* BaMg2O8P2 in #147: mBEEF (remark: doubtful) mh* (harmonic average over directions) 7.896 m0
* Ca2InPd in #123: HSE06 near-Fermi-level density of states (DOS, window half-width ≈ 0.2 eV) 0.379 states/eV per atom